DFT results

Al3PAs2 [I-4m2, tetragonal] by PBEsol -> hole mass (harmonic mean over directions) 0.266 m_e, shear modulus (Hill average) 41.69 GPa, Young's modulus (Hill average) 106.0 GPa, elastic constant C11 141.2 GPa, elastic constant C12 32.32 GPa
K2CaMgP2 [P-4m2, tetragonal] by r2SCAN (remark: doubtful) -> hole mass (harmonic mean over directions) 2.154 m_e
ordered Ga0.2Al0.8P0.4As0.6 [I-4m2, tetragonal] by rev-vdW-DF2 -> hole mass (harmonic mean over directions) 0.247 m_e
Zn7S2Se3Te2 [R3m, rhombohedral] by PBEsol -> hole mass (harmonic mean over directions) 0.230 m_e, shear modulus (Hill average) 28.20 GPa, Young's modulus (Hill average) 73.47 GPa, elastic constant C11 105.8 GPa, elastic constant C12 41.87 GPa
ordered Sn0.25Ge0.75Se0.75Te0.25 [Pm, monoclinic] by revTPSS -> hole mass (harmonic mean over directions) 0.378 m_e
Cu3TaSeS2Te [Cm, monoclinic] by PBEsol -> hole mass (harmonic mean over directions) 0.510 m_e, shear modulus (Hill average) 27.36 GPa, Young's modulus (Hill average) 67.80 GPa, highest zone-centre vibration of the computed cell 405.7 cm⁻¹, energy of mixing from Cu3TaS3Te and Cu3TaSe3Te in the R3m structure -0.504 meV/atom, Poisson's ratio (Hill average) 0.239
LaLuTa2O8 [C2] by PBEsol -> hole mass (harmonic mean over directions) 1.963 m_e, shear modulus (Hill average) 68.16 GPa, Young's modulus (Hill average) 178.5 GPa, Poisson's ratio (Hill average) 0.309, longitudinal speed of sound in a polycrystal 5.292 km/s
ordered Mg0.75Zn0.25SiO3 [C2, monoclinic] by PBEsol (remark: doubtful) -> hole mass (harmonic mean over directions) 3.664 m_e
ordered AlAs0.25P0.75 [P3m1, trigonal] by r2SCAN+D3(BJ) -> hole mass (harmonic mean over directions) 0.397 m_e
Ge2Y2S5 [P-3m1] by LDA -> hole mass (harmonic mean over directions) 0.683 m_e, shear modulus (Hill average) 26.01 GPa, Young's modulus (Hill average) 66.53 GPa, elastic constant C11 116.6 GPa, elastic constant C12 30.80 GPa
KO3At [R3c, rhombohedral] by r2SCAN -> hole mass (harmonic mean over directions) 0.320 m_e
HgPbZn3S3Te2 [Cm, monoclinic] by PBEsol -> hole mass (harmonic mean over directions) 0.325 m_e